First-principles data

lithium gallate (space group Pna21) by PBE -> static dielectric constant 7 [lab value: static permittivity = 8.5 (for longitudinal-wave transducer element)]